When an O atom (neighbours Ga at 1.87 Å (which has 5 O), In at 2.05 Å (5 O), In at 2.14 Å (6 O); 1.94 Å from the defect) at an O vacancy (charge +2; the missing O was bonded to 3 In; nearest metals In at 2.3 Å, In at 2.5 Å, In at 2.7 Å, In at 3.2 Å and Ga at 3.5 Å) in amorphous phase of InGaZnO₄ (270 K/ps quench) is calculated with HSE06 ΔSCF on r²SCAN geometries (remark: not checked against measurements; a learned potential made the glass; without the cell's charged background, about 0.2 eV higher per unit of positive charge), the O 1s core-level binding energy shift relative to the O average in the defect-free film is -0.63 eV.